Ba$_3$NiO$_5$ (I4/mcm, tetragonal) (gap: HSE06) was studied in an index that was given by hand (remark: with an index that was given by hand), where its two-pitch best-focus delta of the mask equals 14.6 nm, its thickness for OD 3 at 193 nm equals 233 nm, its image contrast of the mask's dense lines equals 99.8 % and its film refractive index at 193 nm equals 2.03.